Simulation summary

Hf3N (10-10) surface (space group #167), 8.0 Å thick layer by HSE12s (remark: doubtful: it includes the strain energy of another functional's geometry) => surface energy 2.34 J/m²
Fe2CuS3 (010) surface (space group #62), 4.8 Å thick layer by PET-OMAD-S (machine-learned potential) => surface energy 0.87 J/m²
FeSO4 (100) surface (space group #31), 5.9 Å thick layer by DFT-PBEsol (remark: not the ground state) => surface energy 0.37 J/m²
RuCr3 (110) surface (space group #123), 6.0 Å thick layer by r2SCAN+rVV10 (remark: doubtful: it includes the strain energy of another functional's geometry) => surface energy 3.75 J/m²
Ti3SiC (001) surface (space group #62), 17.6 Å thick layer by PET-OMAD-S (machine-learned potential) => surface energy 2.30 J/m²
Ga6Mg2Ba (100) surface (space group #71), 8.6 Å thick layer by DFT-PBEsol => surface energy 0.82 J/m²
Sc3GeTe2 (space group Fddd), (001) surface, 12.0 Å film by DFT-PBEsol => surface energy 1.43 J/m²
Ga2Fe3 (11-20) surface (space group #166), 4.0 Å thick layer by vdW-DF-cx (remark: doubtful: it includes the strain energy of another functional's geometry) => surface energy 2.06 J/m²
Cu6Ba2P3 (10-10) surface (space group #189), 20.0 Å thick layer by SevenNet-0 (machine-learned potential) (remark: doubtful: the cells may differ in a second way, such as a distortion that only some of them made, so their differences needn't come from the stated change) => surface energy 0.36 J/m²
Ga5Ru6Ta (010) surface (space group #65), 6.4 Å thick layer by rMS-RPBEl (remark: doubtful: it includes the strain energy of another functional's geometry) => surface energy 1.90 J/m²
Bi3PtBa (010) surface (space group #31), 13.1 Å thick layer by DFT-r2SCAN => surface energy 0.29 J/m²
W2Ca3N6 (101) surface (space group #139), 3.8 Å thick layer by DFT-HSE06 (remark: doubtful: it includes the strain energy of another functional's geometry) => surface energy 0.88 J/m²
AlSr2O4 (001) surface (space group #139), 18.7 Å thick layer by DFT-r2SCAN => surface energy 0.67 J/m²
PtCuAl4 (space group C2/m), (001) surface, 7.0 Å film by DFT-PBEsol => surface energy 1.90 J/m²
Mo3V2Nb4 (10-10) surface (space group #164), 3.9 Å thick layer by DFT-HSE06 (remark: doubtful: it includes the strain energy of another functional's geometry) => surface energy 2.84 J/m²
Ta5Cr (space group Cmmm), (010) surface, 13.6 Å film by DFT-HSE06 (remark: doubtful: it includes the strain energy of another functional's geometry) => surface energy 2.59 J/m²
ordered Hf0.5Zr0.5NbSn (100) surface (space group #107), 6.0 Å thick layer by SOGGA (remark: doubtful: it includes the strain energy of another functional's geometry) => surface energy 2.24 J/m²
ScPd2Sn (space group P63/mmc), (10-10) surface, 7.7 Å film by PET-MAD-S 1.6 (machine-learned potential) => surface energy 1.61 J/m²
TiCs2Br5I (100) surface (space group #107), 11.5 Å thick layer by DFT-PBEsol => surface energy 0.09 J/m²
AlCuFe (100) surface (space group #129), 7.3 Å thick layer by PET-OMat-S (machine-learned potential) => surface energy 2.01 J/m²
SnIn2Ti5 (100) surface (space group #139), 8.3 Å thick layer by DFT-HSE06 (remark: doubtful: it includes the strain energy of another functional's geometry) => surface energy 1.60 J/m²
ordered Hf0.25Zr0.5Ti0.25N (110) surface (space group #99), 11.2 Å thick layer by DFT-r2SCAN => surface energy 1.51 J/m²
Mo2Ti2N3 (100) surface (space group #139), 10.5 Å thick layer by DFT-r2SCAN => surface energy 1.82 J/m²
In6Cu7 (10-11) surface (space group #166), 8.9 Å thick layer by DFT-PBEsol => surface energy 0.80 J/m²
Ni2LaMgAs2 (10-10) surface (space group #164), 10.7 Å thick layer by DFT-HSE06 (remark: doubtful: it includes the strain energy of another functional's geometry) => surface energy 1.39 J/m²
Hf2Mn3Fe (space group P63/mmc), (10-10) surface, 4.2 Å film by PET-OMat-S (machine-learned potential) => surface energy 2.32 J/m²
Sn3PdBa (100) surface (space group #107), 4.9 Å thick layer by DFT-r2SCAN => surface energy 0.65 J/m²
ZnScMg2 (100) surface (space group #139), 4.5 Å thick layer by SOGGA (remark: doubtful: it includes the strain energy of another functional's geometry) => surface energy 1.16 J/m²
EuLiO2 (100) surface (space group #62), 11.3 Å thick layer by CHGNet 0.3.0 (machine-learned potential) => surface energy 0.89 J/m²
ordered Mg0.25Zn0.75S (010) surface (space group #8), 9.6 Å thick layer by PET-OMAD-S (machine-learned potential) => surface energy 0.47 J/m²
Ga2Ni2Ca (100) surface (space group #129), 6.2 Å thick layer by PET-OMat-S (machine-learned potential) => surface energy 1.03 J/m²
Ru5V7 (010) surface (space group #65), 12.6 Å thick layer by DFT-r2SCAN => surface energy 2.60 J/m²